First-principles data

GGA-PBEsol gives ordered KSeTe<sub>0.5</sub>S<sub>0.5</sub>P (space group P1) a S-wave velocity of the polycrystalline material of 1.189 km/s and an elastic Debye temperature θ<sub>D</sub> of 124.4 K.

PET-OMat-S (machine-learned potential) predicts that CoGe<sub>3</sub>Pt<sub>2</sub>Ti<sub>3</sub> (space group R32) has a S-wave velocity of the polycrystalline material of 2.634 km/s and an elastic Debye temperature θ<sub>D</sub> of 356.1 K.

PET-MAD-S 1.6 (machine-learned potential) gives CHf<sub>5</sub>Zr (space group Cm) a S-wave velocity of the polycrystalline material of 2.379 km/s and an elastic Debye temperature θ<sub>D</sub> of 287.1 K.

r2SCAN meta-GGA predicts that BaGd<sub>2</sub>O<sub>3</sub> (space group C2/m) has a S-wave velocity of the polycrystalline material of 2.865 km/s and an elastic Debye temperature θ<sub>D</sub> of 372.2 K.